Simulation summary

GaNi2Sb (space group Pmn21), (100) slab, t_film = 3.7 Å by PBE (remark: doubtful: it includes the strain energy of another functional's geometry) → surface energy γ 0.91 J/m²
delafossite CoPtO2 by PBE → density of states N(E) averaged over approximately EF ± 0.4 eV 0.245 states/eV per atom
Au (gold) (space group Im-3m), neutral point defect H_{i}, supercell size: 32 atoms by r2SCAN+D4 → density of states N(E) averaged over approximately EF ± 0.4 eV 0.267 states/eV per atom
CuEuAs (space group P63/mmc), neutral point defect Vac_{As}, supercell size: 24 atoms by LDA → total spin magnetic moment of the cell 56.15 Bohr magnetons, maximum site-projected spin moment 6.555 Bohr magnetons
Ga2In2SSe3 (space group P3m1) by MACE-MPA-0+D3(BJ) (machine-learned potential) → elastic modulus C44 9.55 GPa
ordered Mg0.5Zn0.5S (space group Cm) by PBE → calculated E_gap 2.86 eV
CoPtSi2 (space group Pmc21), (010) surface, 11.8 Å film by PBEsol → density of states N(E) averaged over approximately EF ± 0.2 eV 0.309 states/eV per atom
ordered SnS1.75Te0.25 (space group R3m), point defect In_{Sn} (next to 6 S), site fraction 1/8 by MACE-MPA-0 (machine-learned potential) → substitution energy E_sub -0.13 eV
PtZrSi2 (space group Pmn21), (100) slab, t_film = 4.1 Å by WC (remark: doubtful: it includes the strain energy of another functional's geometry) → surface energy γ 1.54 J/m²
beta-GaAlO3 by PBE → atomic volume 10.5 A^3/atom
HgSiCSe (space group R3m), 2D sheet, 4-layer-thick film by PBE+D3(BJ) → cleavage energy Ecl 0.44 J/m²
Sb2Se2Te (space group R3m), 2D sheet, 2-layer-thick film by PET-OMAD-S+D3(BJ) (machine-learned potential) → cleavage energy Ecl 0.74 J/m²